Compound  Space group  System  Theory  Remark  Result
InGa3Al2N6  Pm  neutral Ga vacancy (site 1 of 3), 24-atom cell  DFT-PBEsol  doubtful: two programs disagree under PBEsol  net μ_spin per cell 2.999 Bohr magnetons
MoSe4W  P-3m1, No. 164  Sb dopant on a W site, 1 in 6  revTPSS  doubtful  net μ_spin per cell 0.063 Bohr magnetons; largest local magnetic moment (spin contribution) 0.025 Bohr magnetons